Simulation summary

We ran r²SCAN+rVV10 on the band of the O-H stretch of hydrogen-bonded OH bonded to Si (one mode per cell) at the reacting site before the step O-MoCl4* + SiH4 → O-MoHCl3* + SiH3Cl (earlier: MoCl5 binds at O-H and loses Cl as HCl) on α-cristobalite SiO2(101) with a single-silanol density of 4.9 nm⁻² (1.6 nm² cell) and found that its ⟨d⟩ of the stretching bonds is 0.969 Å, its k∥ (Cartesian, interatomic, along the bond) is 45.4 eV/Å² and its hydrogen-bonding distance r(H···Cl) is 2.28 Å.